Calculated properties

a-SiO₂ slab with 4.1 surface OH per nm², reaction Ru(tmm)(CO)3 → Ru(tmm)(CO)2* + CO (Ru(tmm)(CO)3 = tricarbonyl(trimethylenemethane)ruthenium) at a full inhibitor layer of (tert-butyl)(dimethylamino)dimethylsilane (bound by SiMe2(tBu)(NMe2) + H* → SiC6H15* + C2H7N; 2.1 per nm²), less one molecule per cell,, cell footprint 1.45 nm², gas pressure set to 10 Pa / transition-state theory on r2SCAN+rVV10 (remark: not checked against measurements; one patch of a glass that a learned potential made; the slab has a lower form; with estimated vibrations) / activation energy for reaction out of the adsorbed state from the Arrhenius equation at 250 °C: 1.75 eV / log10 of the prefactor of the reaction from the adsorbed state in s⁻¹ at 250 °C: 11.9 / log10 of the rate constant from the adsorbed state in s⁻¹ at 250 °C: -4.9 / log10 of the rate constant of the reverse reaction in s⁻¹ at 250 °C: 10.7 / base-10 logarithm of the reactive sticking coefficient, 250 °C: -17.2
InGaZnO₄ [No. 10], F at an interstitial site next to F at an interstitial site, ordered cation sublattice, most stable configuration taken separately for each charge state / DD-r2SCAN (remark: not checked against measurements) / (0/2-) charge transition level above the VBM: 2.43 eV / pressure derivative of the (0/-2) level position above the valence-band maximum: -14 meV/GPa / pressure dependence of the (0/-2) level depth below E_C, d(E_C − E_T)/dP: 37 meV/GPa